DFT results

A (010) film of Hf1 Si2 Zr1 (roughly 11 angstroms thick, using the ordered phase's crystallographic axes) was studied in r2SCAN, where its work function equals 3.9 eV.
a (001)-oriented alpha-ZrSi surface in No. 62 (10.6 Å thin film) was studied in PBE, where its work function equals 3.9 eV.
Within PBEsol, a (001)-oriented Pt1 Si1 Zr1 surface in No. 62 (7.5 Å thin film) is found to have a work function of 4.0 eV.
Within WC, Ta substituting for Mo (Ta(Mo)) in a sheet of Mo1 S2 (substituted fraction x = 1/12) is found to have a work function of 6.0 eV.
a (001)-oriented Ga1 H3 Zr1 surface in No. 63 (10.9 Å thin film) was studied in PBEsol, where its work function equals 4.4 eV.
A sheet of Bi1 Ge1 Sb1 Te4 in No. 160 (2 layers thick) was studied in HSE06 (remark: doubtful: the step to a band edge, which was taken from another method's bands, may not hold here), where its work function equals 5.5 eV.
Within r2SCAN, a (100)-oriented Al3 Cu3 Ru4 surface in No. 12 (7.3 Å thin film) (remark: doubtful: the cells may differ in a second way, such as a distortion that only some of them made, so their differences needn't come from the stated change) is found to have a work function of 4.1 eV.
a (010)-oriented Li1 O3 Ta1 surface in No. 63 (11.3 Å thin film) was studied in PBE, where its work function equals 5.2 eV.
Within r2SCAN+rVV10, a (110)-oriented Al2 Ga1 P4 Sc1 surface in No. 123 (10.3 Å thin film) is found to have a work function of 4.8 eV.
A (111) film of In2 Pt1 (thickness of about 15 Å, with substitution of the outermost In by Ga) was studied in PBEsol, where its work function equals 4.4 eV.
Experiment gives MoC (phase not stated) a work function of 3.8 eV. Within r2SCAN, a (11-20)-oriented WC-type MoC surface (8.7 Å thin film) is found to have a work function of 4.3 eV.
A sheet of As1 Cl1 Fe2 in No. 99 (3 layers thick) was studied in LDA (remark: doubtful), where its work function equals 5.3 eV.
a (10-10)-oriented Cr1 S2 Ti1 surface in No. 164 (5.9 Å thin film) was studied in PBE, where its work function equals 4.5 eV.
Within PBE, a (110)-oriented C2 Nb1 W1 surface in No. 123 (8.8 Å thin film) is found to have a work function of 4.0 eV.
Within r2SCAN, a sheet of Fe2 S1 Se1 (remark: doubtful) is found to have a work function of 4.7 eV.
Within PBE, a (001)-oriented Mo1 Ta6 surface in No. 12 (21.7 Å thin film) is found to have a work function of 3.8 eV.
The (100) surface of HfPtGe2 in Pmn21 (3.9 Å film) was studied in r2SCAN, where its work function equals 4.7 eV.
Within r2SCAN, a (101)-oriented As2 Ba1 Cu2 surface in No. 139 (7.9 Å thin film) is found to have a work function of 4.4 eV.
The (111) surface of NaTl-type LiCd in Fd-3m (7.6 Å film) was studied in BLYP, where its work function equals 3.8 eV.
A sheet of Nb1 S4 W1 in No. 8 (2 layers thick) was studied in PBEsol, where its work function equals 6.0 eV.
Measurements on the (0001) surface of Ti (P63/mmc) find a work function of 4.45 eV (hcp, (0001) face). a (0001)-oriented alpha-Ti surface in No. 194 (18.3 Å thin film) was studied in PBE, where its work function equals 4.4 eV.
Within LDA, a sheet of S2 Se2 Sn1 Ti1 in No. 6 (1L) (remark: doubtful) is found to have a work function of 6.1 eV.
a (010)-oriented Co1 P1 Re1 surface in No. 62 (5.7 Å thin film) was studied in PBE, where its work function equals 5.1 eV.
Within HSEsol, a sheet of ScSbSe2Te in R3m (3 layers) (remark: doubtful) is found to have a work function of 6.5 eV.